Q: What does derived from the RPA on the spins' coupling (on r2SCAN+U's orbitals) give for orthorhombic Ca(VO)2(PO4)2 [Fdd2, no. 43] (remark: too small to rank the orders)?
A: The RPA stabilization energy of the lowest antiferro- or ferrimagnetic order over FM is 0.0 meV per magnetic atom.

Task: estimate the derived from the RPA on the spins' coupling (on r2SCAN+U's orbitals) result for orthorhombic Cu2OF2 [Fddd, no. 70].
Answer: RPA stabilization energy of the lowest antiferro- or ferrimagnetic order over FM 5.8 meV per magnetic atom

Q: What does derived from the RPA on the spins' coupling (on r2SCAN+U's orbitals) give for Ti2VO5 [C2/c]?
A: The RPA stabilization energy of the lowest antiferro- or ferrimagnetic order over FM is 15 meV per magnetic atom.

Q: What does derived from the RPA on the spins' coupling (on r2SCAN+U's orbitals) give for theophrastite (Ni(OH)2) (remark: too small to rank the orders)?
A: The RPA stabilization energy of the lowest antiferro- or ferrimagnetic order over FM is 0.9 meV per magnetic atom.

Q: What does derived from the RPA on the spins' coupling (on r2SCAN+U's orbitals) give for monoclinic RbYMnWO6 [P21, no. 4] (remark: too small to rank the orders)?
A: The RPA stabilization energy of the lowest antiferro- or ferrimagnetic order over FM is 4 meV per magnetic atom.

Task: estimate the derived from the RPA on the spins' coupling (on r2SCAN+U's orbitals) result for defect chalcopyrite MnGa2S4 (remark: too small to rank the orders).
Answer: RPA stabilization energy of the lowest antiferro- or ferrimagnetic order over FM 1.8 meV per magnetic atom

Task: estimate the derived from the RPA on the spins' coupling (on r2SCAN+U's orbitals) result for alpha-MnO2.
Answer: RPA stabilization energy of the lowest antiferro- or ferrimagnetic order over FM 46 meV per magnetic atom

Q: What does derived from the RPA on the spins' coupling (on r2SCAN+U's orbitals) give for monoclinic ScV2O6 [Cm, no. 8] (remark: too small to rank the orders)?
A: The RPA stabilization energy of the lowest antiferro- or ferrimagnetic order over FM is 0.0 meV per magnetic atom.